[DFT (r2SCAN)] Al₉Pt₃Ca₂ (#63): average interband dielectric loss factor ε″ over the 800–2500 nm band = 13
[r2SCAN+rVV10] U₂LiRb₃Te₆ (#12): calculated Eg (insulating spin channel) = 2.25 eV